formula, symmetry, functional, remark, ΔE_f [eV/atom], measured
SnIn₂Ni₂Sb, "P-4m2, No. 115", RPBE, -, -0.04, -
Ni₂CsF₇, "Cmmm, No. 65", PBE+U, -, -2.07, -
NbWSi₂, "Pmc2₁, No. 26", GGA-PBEsol, -, -0.34, -
ReTiGe, "P-62m, No. 189", SevenNet-0 (machine-learned potential), -, -0.47, -
ordered W₀.₅Mo₀.₅S₃, "P4/mmm, No. 123", r²SCAN, -, -0.06, -
Co₃RuGeSi₃, "R3, No. 146", GGA-PBEsol, -, -0.55, -
FeNiSe₂, "P-4m2, No. 115", GGA-PBE, not the ground state; doubtful: it includes the strain energy of another functional's geometry, -0.24, -
YSc₂LaO₆, "R32, No. 155", MACE-MPA-0 (machine-learned potential), -, -3.62, -
K2Ge2Br3I3, Cm, LAK, doubtful: it includes the strain energy of another functional's geometry, -1.09, -
Ga₄Cu₄S₃Se₅, "P3m1, No. 156", optB86b-vdW, doubtful: it includes the strain energy of another functional's geometry, -0.26, -
ordered W₀.₅Mo₀.₅S₂, "P-6m2, No. 187", DFT-LDA, doubtful: it includes the strain energy of another functional's geometry, -1.07, -
51R-silicon carbide, -, PBE+D3, doubtful: it includes the strain energy of another functional's geometry, -0.29, SiC (phase not stated): formation enthalpy -65 kJ/mol (298 K)
Cd₂SnSe₂Te, "P-3m1, No. 164", GGA-PBEsol, -, -0.40, -
SnHfO₄, "Pnc2, No. 30", WC, doubtful: it includes the strain energy of another functional's geometry, -2.62, -
MoReS₂Se₂, "P3m1, No. 156", DFT-LDA, -, -0.61, -
hafnium silicate, "P2, No. 3", vdW-DF-cx, doubtful: it includes the strain energy of another functional's geometry, -2.99, "HfSiO4 (hafnon (zircon structure), I41/amd): formation enthalpy -2050.6 kJ/mol (298 K, drop solution calorimetry)"
TiGeO₄, "Cmmm, No. 65", GGA-PBEsol, -, -2.46, -
Mg2SSe, P3m1, r²SCAN, -, -1.55, -
copper scandium oxide, "P-6m2, No. 187", MACE-MPA-0 (machine-learned potential), -, -2.17, -
tungsten triselenide, "P4/nmm, No. 129", DFT-LDA, doubtful: it includes the strain energy of another functional's geometry, 0.27, -
AlTa, "R-3m, No. 166", WC, -, -0.05, AlTa (phase not stated): formation enthalpy -19.2 kcal/mol (298 K)
LuTlTe₂, "R-3m, No. 166", GGA-PBE, -, -1.00, -
Ga₂PCl, "Pmn2₁, No. 31", GGA-PBE, -, -0.39, -
BaCaCd2O4, P4/mmm, MACE-MPA-0 (machine-learned potential), -, -1.83, -